formula & symmetry & case & theory & result \\
\hline
GdSbSO$_2$ & No. 8 & - & SCAN0 & maximum spin magnetic moment on a single atom 6.872 μ_B \\
Ag2CoSnS4 & I-4 & -0.5% biaxial strain in the (001) plane & r2SCAN meta-GGA & maximum spin magnetic moment on a single atom 2.348 μ_B; E$_{strain}$ 0.185 meV/atom; mean in-plane normal stress in the tension-positive convention -0.261 GPa \\